Simulation summary

- [Cr(NO₃)₂(H₂O)₄]⁺ dissolved in water, octahedral, quartet, ligand bound by 2 O; ligand, in any protonation state: nitrate: B3LYP-D4/C-PCM with 12 explicit outer waters avg. d(Cr–O_ligand) 2.017 angstrom, d_avg(Cr–OH₂) 1.988 angstrom, number of solute–outer water hydrogen bonds with the solute as donor 6, n_HB accepted from outer-shell waters 4